Simulation summary

1. cubic CsMgF3 (cesium magnesium fluoride) in Pm-3m, No. 221, holes: r²SCAN+SOC Seebeck coefficient at 300 K and a carrier concentration of 1e+18 cm⁻³ 715 μV K⁻¹, Seebeck coefficient at 300 K and a carrier concentration of 1e+19 cm⁻³ 517 μV K⁻¹, Seebeck coefficient at 300 K and a carrier concentration of 1e+20 cm⁻³ 324 μV K⁻¹, Seebeck coefficient at 300 K and a carrier concentration of 1e+21 cm⁻³ 164 μV K⁻¹